DFT results

Q: What does HSE06 at r²SCAN's lattice give for a complex of a phosphorus-for-nitrogen substitution and interstitial nitrogen in GaN (gallium nitride) (charge -1, C1 symmetry, local vibrational mode: the 2nd highest of 3 found about its light atoms, in a phonon gap) (remark: its lab check passed, but had no case like this)?
A: The harmonic frequency ω is 403 1/cm.

Task: estimate the rev-vdW-DF2 result for Ti(CH3CH(CH2)O)(CH3CH(CH3)O)3 adsorbed on Si/Ti-terminated C54-TiSi2(131) (axes a < b < c) (remark: this method missed its lab check).
Answer: formation energy taking Ti(s), CH4(g), H2O(g) and H2(g) as the reference states 0.91 eV

Q: What does HSE06-D3(BJ)//r²SCAN+rVV10 give for the ligand transfer F* + SiBr4 → Br* + SiFBr3, which hands Br to a top Ga atom (originally bonded to 3 F and 2 O) on fluorinated β-Ga2O3(010), with 11.6 F per nm² (1.37 nm² cell) (remark: r2SCAN+rVV10 missed its lab check on barriers; a more strongly bound state lies off this path; the saddle covers only part of the step; the surface is metastable, as it has a lower form)?
A: The maximum energy climb along the path through desorption, from any state to a later one is 0.71 eV.

Task: estimate the LDA result for antipolar orthorhombic (Pbca) ZrO2 with Se on 3.12% of the anion sites (stress-free, Zr32O62Se2 cell) (remark: not checked against measurements).
Answer: energy relative to the polar orthorhombic Pca2_1 phase -18.0 meV per formula unit